{"formula": "a-HfSiO4", "case": "reaction Si-O + CH3OH → Si-OCH3 + H-O of one molecule with one Si-O bond, single reactive Si–O bond (1.6 Å, chosen for low TS energy), attacked Si coordinated to 4 O, leaving O coordinated to 1 Si and 1 Hf, making 151° with the bond, in the post-reaction structure", "xc": "r²SCAN+rVV10", "remark": "a learned potential made the glass; other bonds change too; the attacked bond doesn't fully break", "distance from the attacked Si to the leaving O [Å]": 1.75, "distance from the attacked Si to the molecule's O [Å]": 1.76, "distance from the molecule's O to the transferred H [Å]": 2.30, "distance from the leaving O to the transferred H [Å]": 0.98}
{"formula": "porous OSG (SiCOH) network of composition Si27C18O45H54 with three Si atoms for every two methyl groups", "case": "reaction Si-O + CH3OH → Si-OCH3 + H-O of one molecule with one Si-O bond, product of the attack on Si with 3 O and 1 C neighbours, at one 1.64 Å bond chosen for a low-lying transition state, the departing O joined to 2 Si at 128° to the bond", "xc": "r²SCAN+rVV10", "remark": "the glass is a bond-switching model", "distance from the attacked Si to the leaving O [Å]": 3.33, "distance from the attacked Si to the molecule's O [Å]": 1.65, "distance from the molecule's O to the transferred H [Å]": 1.68, "distance from the leaving O to the transferred H [Å]": 0.98}
{"formula": "x = 1.5 composition of a-SiOₓ modeled by Si44O66", "case": "reaction Si-O + NH3 → Si-NH2 + H-O of one molecule with one Si-O bond, at one 1.64 Å bond picked for a low transition state, with the attacked Si bonded to 3 O and 1 Si, and the leaving O to 2 Si at an angle of 141° to the bond, with the molecule beside it, before it reacts", "xc": "r²SCAN+rVV10", "remark": "the glass is a bond-switching model", "distance from the attacked Si to the leaving O [Å]": 1.71, "distance from the attacked Si to the molecule's N [Å]": 1.96, "distance from the molecule's N to the transferred H [Å]": 1.02, "distance from the leaving O to the transferred H [Å]": 2.37}
{"formula": "a-Hf2Si2O5N2", "case": "reaction Si-O + H2 → Si-H + H-O of one molecule with one Si-O bond, after reaction at a typical Si–O bond with length 1.63 Å and Si–O–Si angle 132°, attacked Si initially having 1 O and 3 N neighbors, leaving O having 2 Si", "xc": "r²SCAN+rVV10", "remark": "a learned potential made the glass; the attacked bond doesn't fully break", "distance from the attacked Si to the leaving O [Å]": 1.83, "distance from the attacked Si to the molecule's attacking H [Å]": 1.49, "distance from the molecule's attacking H to the transferred H [Å]": 2.98, "distance from the leaving O to the transferred H [Å]": 1.02}